Calculated properties

L11 PtCu in R-3m, (10-10) surface, 5.5 Å film | MEAM (force field) | surface energy per unit area: 1.75 J/m²